Calculated properties

| Formula | System | Functional | Remark | Result |
|---|---|---|---|---|
| the reaction AlH(CH3)2* → AlH(CH3)* + CH3* on Al/Ni-terminated NiAl(110) precovered with 8.5 CO per nm² | 0.94 nm² cell | harmonic transition-state theory on RPBE//rev-vdW-DF2 | any barrier to entering the layer is left out | decadic logarithm of the reactive sticking coefficient at 300 °C in the absence of blocking by the layer -18.6 |
| amorphous multicomponent oxide with In, Ga and Zn cations in a mole ratio of 3:1:2 | O atom (bonded to 1 Ga and 3 Zn; 2.84 Å from the defect) at an O vacancy (charge 0; the missing O was bonded to 2 In, 1 Ga and 1 Zn; nearest metals Ga at 1.5 Å, In at 1.9 Å, Zn at 2.0 Å, In at 2.6 Å and Ga at 3.0 Å) | DFT (r2SCAN) | such values missed their lab check; a learned potential made the glass | nuclear quadrupole coupling constant C_Q of ¹⁷O -3.20 MHz; electric-field-gradient (EFG) asymmetry η 0.71 |